Calculated properties

Within rev-vdW-DF2//r2SCAN+rVV10, the etch step (*O)3SiF + HF(g) + H2O(g) → (*O)2SiF2 + *OH + H2O(g) (HF breaking the Si-O back bond, with H2O as the proton's relay) on hydroxylated α-cristobalite SiO₂(101) surface with a single-silanol density of 4.9 OH/nm² (1.63 nm² cell) (remark: not checked against measurements) is found to have a total co-adsorption energy of the two molecules in the initial state, negative for binding of -1.25 eV, an energy of the separated products relative to the separated reactants of 0.20 eV, a reaction energy ΔE = E(separated products) − E(separated reactants), best site found of -0.36 eV and a reaction energy to the adsorbed products, referenced to the separated reactants, excluding desorption of -0.26 eV.